First-principles data

crystal	system	theory	Wiberg bond index of the B–O bond to the leaving group	IAO atomic charge at the B centre [e]	IAO partial charge of the leaving oxygen atom [e]
intermediate in the aqueous cleavage of the B-O bond of B(OH)2-OSi(OH)3 (a cluster model of borosilicate glass) by H3PO4	1 further explicit water, etchant at 1 mol/L, associative path; at this point: adduct	ωB97M-V/SMD//B3LYP-D4	0.78	0.90	-0.90